We ran r2SCAN ΔSCF on r2SCAN+rVV10 geometries on a surface Ga atom (bonded to 5 O, and to C of the adsorbate; 1.6 Å below the adsorbate-free surface's top heavy atom) beside the adsorbed product of the step O-GaMe2* → O-Ga(CH2)* + CH4 (earlier: GaMe3 binds at O-H and loses Me as CH4) on hydroxylated (010) face of beta-Ga₂O₃ bearing 5.8 terminal and 5.8 bridging OH groups per square nanometer (coverage 0.73 × 10¹⁴ cm⁻²) (remark: its lab check passed, but had no case like this; its calibration, in a metal, may not carry over; the product may have lower forms) and found that its core-level Ga 2p3/2 binding energy (from the vacuum level of the adsorbate-free surface, calibrated to one measured line) is 1122.17 eV.